rev-vdW-DF2 gives CdZn4SeTe4 (#44) (remark: doubtful: it includes the strain energy of another functional's geometry) a formation energy from the elements of -0.47 eV per atom. DFT-PBEsol predicts that the (100) surface of ErMn2Ge2 (I4/mmm) (3.9 Å film) has a density of states N(E) averaged over approximately EF ± 0.2 eV of 1.811 states/eV per atom, a spin polarization near the Fermi level of -71.71 % and a highest spin moment of any atom of 2.798 μ_B. PBEsol+D3(BJ) gives a neutral Cd vacancy defect in CdZnO2 (#122) (relative to the pure elements, supercell of 32 atoms) (remark: doubtful: it includes the strain energy of another functional's geometry) a defect formation enthalpy ΔHf of 5.17 eV. MACE-MPA-0 (machine-learned potential) predicts that Ba4AlInSn2As2 (Pm) has a bulk modulus of 23 GPa. DFT (r2SCAN) gives an Ag substitutional on Cu in Ti6CuZn (#123) (substituted fraction x = 1/4) a cell parameter a of 3.988 Å, a c-axis length of 8.019 Å, a mean distance between the dopant and its 12 nearest neighbours of 2.879 Å and a relative change in mean atomic volume of 1.166 %. optB88-vdW predicts that Sc4S3 (#65) has a density of states N(E) averaged over approximately EF ± 0.4 eV of 0.570 states/eV per atom. PET-MAD-S 1.6 (machine-learned potential) predicts that zinc-blende BePo has a G_VRH of 32.24 GPa, an E_VRH of 78.88 GPa, a c11 of 78.12 GPa, a c12 of 32.23 GPa, a c44 of 40.49 GPa and a VRH Poisson's ratio of 0.223. DD-RSH-CAM gives a neutral Ge interstitial in Ge2Si9C (Cm) (36-atom cell) (remark: doubtful) a theoretical widest DOS gap near the Fermi level EF of 0.396 eV and a theoretical HOMO-LUMO gap of 0.396 eV. DFT (r2SCAN) gives Pt13Ag3 (#38) a cell parameter a of 7.921 Å, a lattice constant b of 7.963 Å and a c-axis length of 7.895 Å. SevenNet-l3i5 (machine-learned potential) gives AuIn2SnBi (#156) a cell volume per atom of 28.2 Å^3/atom. PET-OMat-S (machine-learned potential) gives Ba4Zn6TlGaSn8 (I-42m) a cell volume per atom of 27.5 Å^3/atom. vdW-DF3-opt2 predicts that a Cl substitutional on Se in PtBi2Se (#166) (substituted fraction x = 1/7) (remark: doubtful) has a substitutional energy of -0.97 eV. r²SCAN+D3(BJ)-ATM predicts that MgCd5Te6 (010) (#8) (film thickness 13.7 Å) has a theoretical minimum direct band gap of 1.911 eV. N12 predicts that Ba4SbTe2Cl (100) (#139) (film thickness 3.4 Å) has an ionisation energy of 2.76 eV. DFT-PBEsol predicts that ZrAgAl (#107) has a lowest Γ-point phonon frequency excluding acoustic modes (imaginary reported as negative) of 120.8 cm^-1. vdW-DF2 gives Sr2Cu4Ga3Sn (#115) a density of states N(E) averaged over approximately EF ± 0.4 eV of 0.451 states/eV per atom. DFT (LDA) gives InBi3Te4 (#139) (remark: doubtful) a density of states N(E) averaged over approximately EF ± 0.4 eV of 0.510 states/eV per atom. HSE03 predicts that an As substitutional on N in Nb2CN (#36) (substituted fraction x = 1/8) has a density of states N(E) averaged over approximately EF ± 0.4 eV of 0.453 states/eV per atom. HSEsol predicts that CuAl2-type Ta2Ni has a density of states N(E) averaged over approximately EF ± 0.4 eV of 0.674 states/eV per atom. DFT-PBEsol gives Sc4ZrN4 (#87) a lowest Γ-point phonon frequency excluding acoustic modes (imaginary reported as negative) of 196.2 cm^-1. DFT (r2SCAN) gives a (10-10) film of CuIn (about 11 Å thick, with Sn for the outermost In) a work function φ of 4.54 eV. HISS predicts that Sr2IrGa2 (010) (#12) (film thickness 4.3 Å) has a theoretical Eg of 0.00 eV. DFT-PBEsol gives a Pt substitutional on Ni in FeCoNi (#44) (substituted fraction x = 1/9) a density of states N(E) averaged over approximately EF ± 0.4 eV of 1.171 states/eV per atom, a spin polarization near the Fermi level of -47.79 %, a total spin moment ms of the cell of 43.19 μ_B and a highest spin moment of any atom of 2.588 μ_B. DFT-PBEsol predicts that Sb substituting for Ge (4-fold site) in Sr2ScIr4Ge3 (P-4m2) (1 in 12) has a density of states N(E) averaged over approximately EF ± 0.4 eV of 0.381 states/eV per atom.